Ga2LiNaTe4 (I-4, no. 82) | r2SCAN | harmonic mean of the directional hole effective masses 0.435 m₀
Ga5N2As3 (I-4m2, no. 119) | PBEsol | lowest q = 0 optical phonon frequency ν_opt (minus sign if imaginary) 56.63 1/cm
Sn3S5Se (Cm, no. 8) | rVV10 (remark: without LO-TO splitting) | highest phonon wavenumber at q = 0 (without LO–TO splitting) 304 1/cm
AuSr2LiO4 (P4/mmm, no. 123) | HSE06 | lowest q = 0 optical phonon frequency ν_opt (minus sign if imaginary) 96.19 1/cm
Ca2VO3 (Immm), +0.8% uniaxial strain along [010] | r2SCAN | maximum zone-centre vibrational frequency of the computational cell 504.5 1/cm | highest spin moment of any atom 2.337 μ_B | strain-induced change in total energy 0.637 meV atom⁻¹ | axial stress under uniaxial loading (tensile positive) 2.050 GPa
PtHfSi (F-43m, no. 216), uniaxial [001] strain of -1% | r2SCAN | mass density 12.01 g cm⁻³ | average nearest-neighbor distance 2.623 Å | shortest bond length from Si to its first coordination sphere 2.623 Å | longest Si–neighbour distance in the first coordination sphere 2.623 Å | mean strain normal to the load axis 0.360 %
SiC (Imm2), at 10 GPa | GW (G0W0@HSE06) | theoretical band-gap energy 1.39 eV; vs measured: SiC (4H, P63mc) at ambient pressure: band gap = 3.26 eV (below 5 K)
Al3Ga2InP6 (P3m1, no. 156) | HSE06 (remark: without LO-TO splitting) | highest phonon wavenumber at q = 0 (without LO–TO splitting) 475 1/cm
VTi2Si3 (Amm2, no. 38) | r2SCAN+D3(BJ)-ATM | atomic volume 13.7 Å^3/atom
CoIrNb (P63/mmc, no. 194), pressure: 8 GPa | r2SCAN | volume change -2.628 %
Cu2Mg2Cd (I4/mmm, no. 139) | HSE06 | atomic volume 18.9 Å^3/atom
calcium selenogallate (I422, no. 97) | PBEsol | incompressibility 37 GPa
Mg3Hg3Se5Te (P3m1, no. 156) | r2SCAN | conduction-band effective mass 0.06 m₀
Sc2Hf2O7 (C2/m) | MACE-MPA-0 (machine-learned potential) | atomic volume 14.9 Å^3/atom
FeCoSb (P4/nmm, no. 129) | optB86b-vdW | mean density of states in a window of roughly ±0.2 eV centred on E_F 1.139 states/eV per atom | spin polarization ratio near the Fermi energy -56.49 % | highest spin moment of any atom 2.478 μ_B
cubic manganese hexafluorozirconate (Fm-3m, no. 225) | PET-OMat-S (machine-learned potential) (remark: without LO-TO splitting) | highest phonon wavenumber at q = 0 (without LO–TO splitting) 619 1/cm
Sr2Fe2OSe2F2 (I4/mmm) | HSE06 (remark: doubtful) | theoretical band-gap energy 1.79 eV
SnScMg2 (P4/mmm, no. 123), biaxially strained by -1.2% in the (001) plane | PBEsol | lowest q = 0 optical phonon frequency ν_opt (minus sign if imaginary) 143.4 1/cm
Zr3HfC (Pm-3m, no. 221), in the HfZr3O lattice | HSE06 | mean density of states in a window of roughly ±0.2 eV centred on E_F 0.772 states/eV per atom
TiIr2Cu (I4/mmm) | PET-OMat-S (machine-learned potential) | G_Hill 75.77 GPa | VRH-averaged elastic modulus E 204.1 GPa | second-order elastic constant C11 295.2 GPa | second-order elastic constant C12 164.6 GPa | second-order elastic constant C13 205.5 GPa | second-order elastic constant C33 251.9 GPa
NbRh2Al3 (P4/mmm), -2% biaxial strain in the (001) plane | r2SCAN | atomic volume 14.1 Å^3/atom
InAlN2 (P-4m2, no. 115), uniaxial [100] strain of +3% | optB88-vdW | strain-induced change in total energy 7.568 meV atom⁻¹ | axial stress under uniaxial loading (tensile positive) 6.050 GPa
BaSr2Tl3S3Cl3 (Cm) | LDA | harmonic mean of the directional hole effective masses 0.682 m₀
AuPt2Y2 (Immm, no. 71) | WC (remark: doubtful: the average over energy may be far from the value at the Fermi level itself, and can even change the other way) | mean density of states in a window of roughly ±0.2 eV centred on E_F 0.460 states/eV per atom